Computed values

monoclinic HfO2(010) between TiN(001) electrodes with 3.7 more O per nm², Ti atom (bonded to 5 N at 1.94 to 2.15 Å; 2.3 Å from the defect's centre; in the electrode's outer plane) at an O vacancy (2.0 Å into the monoclinic HfO2(010) from the electrode's outer plane) in a stack | r2SCAN ΔSCF (remark: atoms' shifts narrowly missed their lab check; one small model of the interface; a lower structure may be missing) | ΔBE (Ti 2p, same atom, with defect minus without) -0.59 eV